DFT results

At the r2SCAN+rVV10 level, trigonal silicon telluride (Si2Te3) [P-31m, #162] (temperature: 600 K) shows a median heat-carrier speed in the most thermally conductive direction of 1.7 km/s and a median τ of heat-carrying phonons along the κ_max direction of 8.7 ps.
At the DFT (r2SCAN) level, CaNbO3 [Pnma] shows a mean phonon frequency of 323 1/cm, a Θ_D from the first moment of the phonon DOS of 619 K, a largest phonon DOS gap of 42 1/cm, a vibrational zero-point energy of 60.0 meV/atom and a specific heat c_v at 298 K of 0.553 kJ/(kg K).
At the DFT (r2SCAN) level, monoclinic BaZrAs2O8 [C2/m, #12] shows a computed electronic band gap of 4.51 eV.
According to DFT (r2SCAN), red lead (Pb3O4) (temperature: 300 K) has a κ_L of 1.6 W m-1 K-1, a lattice thermal conductivity κ_pure of isotopically pure material of 1.6 W m-1 K-1, a phonon thermal conductivity κ_ph in grains of size 100 nm of 1.3 W m-1 K-1, a lattice thermal diffusivity α_L of 0.86 mm²/s, a constant-volume heat capacity of 1.89 MJ/(m³ K) and an anharmonic linewidth/frequency (heat-capacity-weighted, %) of 4.3.
According to DFT (r2SCAN), orthorhombic BiY3O7 [Cmcm, #63] has a root-mean-square displacement of Y along one axis at 0 K of 0.037 angstrom, a root-mean-square displacement of Bi along one axis at 0 K of 0.025 angstrom and a root-mean-square displacement of O along one axis at 0 K of 0.058 angstrom.
According to DFT (r2SCAN), orthorhombic Hf2N2S [Immm, #71] (temperature: 600 K) has a phonon thermal conductivity along the a axis of 9.2 W m-1 K-1, a b-axis lattice thermal conductivity of 8.9 W m-1 K-1 and a c-axis lattice thermal conductivity of 3.9 W m-1 K-1.
According to r2SCAN+rVV10, rhombohedral cadmium sulphide (CdS) [R3m, #160] (temperature: 300 K) has a heat-carrier mean free path (median) of 100 nm, a κ-weighted median phonon speed of 1.7 km/s and a median phonon lifetime (heat-carrying modes) of 48 ps.
According to r2SCAN and r2SCAN+rVV10, trigonal Ge3TeSe2 [P3m1, #156] has an ε_s of 76.5.